compound & case & functional & remark & result \\
\hline
breakdown of Ir(CH2CHCH2)(CO)3* into Ir(CO)3* and CH2CHCH2* on an Ir(211) surface carrying a preadsorbed H layer of 5.5 atoms per nm² & in-plane cell area 1.82 nm² & harmonic transition-state theory on optB88-vdW//rev-vdW-DF2 & the same calculation in rev-vdW-DF2 missed its lab check on clean surfaces' barriers; an adsorbed state may be short-lived; it may split as it lands; the barrier may be far too high, as the path may not begin at the reactant's lowest pose; may be too fast, as any rise to the separated fragments isn't counted & lg(k_fwd/s⁻¹) at 200 °C 7.4; lg(k_fwd/s⁻¹) at 300 °C 8.3; lg(k_fwd/s⁻¹) at 400 °C 8.9 \\
the reaction Rh(acac)(cod)* → Rh(CH3C(O)CHC(CH2)O)(cod)* + H* on Rh(111) precovered with 23.5 B per nm² & 1.57 nm² cell, acac: acetylacetonate, cod: 1,5-cyclooctadiene & harmonic transition-state theory on RPBE//rev-vdW-DF2 & the surface itself rearranges; an adsorbed state may be short-lived; the layer has a lower arrangement that the search missed; the search may have missed a lower arrangement of the layer; may be too fast, as any rise to the separated fragments isn't counted & lg(k_fwd/s⁻¹) at 200 °C -1.1; lg(k_fwd/s⁻¹) at 300 °C 1.2; lg(k_fwd/s⁻¹) at 400 °C 2.9 \\
a-Al2O3 on a-InGa3Zn2O8 & O atom (bonded to 1 H at 0.96 Å, 1 Ga at 1.85 Å and 1 Zn at 2.10 Å; bonded to the added H; 1.9 Å into the amorphous InGa3Zn2O8 from the interface) at a Ga vacancy with added H (charge -2; 1.6 Å into the amorphous InGa3Zn2O8 from the interface) in a stack & PBEsol ΔSCF on HSE06 geometries & atoms' shifts narrowly missed their lab check; one small model of the interface; includes a wider rearrangement of the stack; atoms move off their sites & XPS binding-energy shift of O 1s from the same atom's defect-free value 0.74 eV; O 1s initial-state shift referenced to the same atom without the defect 0.03 eV; core-hole screening contribution to the O 1s shift with respect to the same atom in the absence of the defect 0.71 eV \\
H/Ge(110) at a coverage of one H on every top-layer Ge atom & etch step (*Ge)(*GeH)2Ge(CH3) + HCl(g) → (*Ge)(*GeH)GeCl(CH3) + *GeH2 (HCl breaking the Ge-Ge chain bond), simulation cell of 1.36 nm² & HSE06-D3(BJ)//r2SCAN+rVV10 with a ωB97M-V cluster correction & r2SCAN+rVV10 missed its lab check on barriers; a lower path may exist & ΔE‡ relative to the adsorbed reactants 1.93 eV; ETS (relative to separated reactants) 1.80 eV; reverse activation barrier 0.26 eV; overall energy barrier (largest rise from any state to a later one) 1.93 eV \\